{"compound": "magnesium-doped wurtzite ZnO (33.3% of cation sites)", "system": "(0001) film, equibiaxial strain -3%, one SQS realization, cell contents Zn32Mg16O48", "method": "r²SCAN+rVV10", "mean Bader charge on Zn atoms [e]": 1.27, "mean Bader charge on Mg atoms [e]": 1.73, "mean Bader charge on O atoms [e]": -1.43}